Calculated properties

RPBE predicts that the (100) face of Ge3NiPr (I4mm, no. 107) (remark: relaxed again to a volume 10% larger than its try's) has an adsorption energy of H by RPBE of 0.15 eV, an adsorption energy of CH3 by RPBE of 0.90 eV and an adsorption energy of H less that of CH3 by RPBE of -0.75 eV.

RPBE predicts that the (001) face of HgPd5 (C2/m, no. 12) (slab: large) (remark: relaxed again to a volume 12% larger than its try's) has an adsorption energy of H by RPBE of -0.09 eV, an adsorption energy of S by RPBE of -0.25 eV and an adsorption energy of H less that of S by RPBE of 0.16 eV.

RPBE gives the (001) surface of HoCo2In (Pmma) an adsorption energy of H by RPBE of -0.29 eV, an adsorption energy of N by RPBE of -0.28 eV and an adsorption energy of H less that of N by RPBE of -0.02 eV.

RPBE gives the (10-14) surface of ScTiN2 (R-3m) an adsorption energy of H by RPBE of 0.57 eV.

RPBE gives the (001) face of Al5Ir6Zn (P4/mmm, no. 123) an adsorption energy of H by RPBE of -0.60 eV, an adsorption energy of OH by RPBE of -0.30 eV and an adsorption energy of H less that of OH by RPBE of -0.30 eV.

RPBE predicts that the (001) surface of CeFe2P2 (I4/mmm) has an adsorption energy of H by RPBE of -0.50 eV, an adsorption energy of N by RPBE of -1.23 eV and an adsorption energy of H less that of N by RPBE of 0.73 eV.

RPBE predicts that the (001) face of Hf4N4Zr (I4/m, no. 87) has an adsorption energy of H by RPBE of -0.36 eV, an adsorption energy of OH by RPBE of -1.56 eV and an adsorption energy of H less that of OH by RPBE of 1.20 eV.

RPBE gives the (0001) face of AsLi2Pt3 (R-3m, no. 166) an adsorption energy of H by RPBE of -0.24 eV.

RPBE predicts that the (100) surface of MnTa2O6 (P42/mnm) has an adsorption energy of H by RPBE of 0.72 eV.

RPBE gives the (019) face of Ni2Pt7 (Immm, no. 71) an adsorption energy of H by RPBE of -0.41 eV, an adsorption energy of S by RPBE of -1.60 eV and an adsorption energy of H less that of S by RPBE of 1.19 eV.

RPBE gives the (111) surface of L12 TiPt3 (Pm-3m) an adsorption energy of H by RPBE of -0.36 eV, an adsorption energy of OH by RPBE of -0.51 eV and an adsorption energy of H less that of OH by RPBE of 0.15 eV.

RPBE predicts that the (211) face of As6Mg4NiRh6 (Im-3m, no. 229) has an adsorption energy of H by RPBE of -0.35 eV, an adsorption energy of CH3 by RPBE of 0.98 eV and an adsorption energy of H less that of CH3 by RPBE of -1.33 eV.

RPBE predicts that the (100) face of Ru7Sb8Sr4 (Pmma, no. 51) (slab: large) has an adsorption energy of H by RPBE of -0.17 eV, an adsorption energy of CH3 by RPBE of 0.58 eV and an adsorption energy of H less that of CH3 by RPBE of -0.75 eV.

RPBE predicts that La2Pd4Zn3 (Cmce) has an adsorption energy of H by RPBE of -0.47 eV, an adsorption energy of CO by RPBE of -1.21 eV and an adsorption energy of H less that of CO by RPBE of 0.74 eV.

RPBE predicts that the (001) face of MgRuSi (P4/nmm, no. 129) (slab: large) has an adsorption energy of H by RPBE of -0.34 eV, an adsorption energy of CO by RPBE of -0.62 eV and an adsorption energy of H less that of CO by RPBE of 0.28 eV.

RPBE predicts that the (101) surface of Fe5GaAl2 (I4/mmm) has an adsorption energy of H by RPBE of -0.57 eV, an adsorption energy of CO by RPBE of -1.66 eV and an adsorption energy of H less that of CO by RPBE of 1.09 eV.

RPBE predicts that the (011) face of As2Co4GaGe (Pm, no. 6) has an adsorption energy of H by RPBE of -0.33 eV.

RPBE predicts that β-Ta (P42/mnm) has an adsorption energy of H by RPBE of -0.93 eV.

RPBE gives the (20-1) face of Hf5KSe8 (C2/m, no. 12) (slab: large) an adsorption energy of H by RPBE of 0.03 eV, an adsorption energy of S by RPBE of -1.08 eV and an adsorption energy of H less that of S by RPBE of 1.11 eV.

RPBE gives the (111) surface of Mg4Rh6CuAs6 (Im-3m) an adsorption energy of H by RPBE of -0.38 eV, an adsorption energy of CH3 by RPBE of 1.03 eV and an adsorption energy of H less that of CH3 by RPBE of -1.40 eV.

RPBE predicts that the (010) face of Cu2GeHgSSe3 (Cm, no. 8) has an adsorption energy of H by RPBE of 0.54 eV.

RPBE gives the (001) face of Co3NiSi4Y2 (P-4m2, no. 115) (slab: large) an adsorption energy of H by RPBE of -0.20 eV, an adsorption energy of N by RPBE of -1.13 eV and an adsorption energy of H less that of N by RPBE of 0.93 eV.

RPBE gives the (001) face of CuInPb2 (I4/mcm, no. 140) (slab: large) an adsorption energy of H by RPBE of 0.66 eV.

RPBE gives the (111) face of Mn4Ni7Si6 (Im-3m, no. 229) (slab: large) an adsorption energy of H by RPBE of -0.39 eV, an adsorption energy of CH3 by RPBE of 0.41 eV and an adsorption energy of H less that of CH3 by RPBE of -0.80 eV.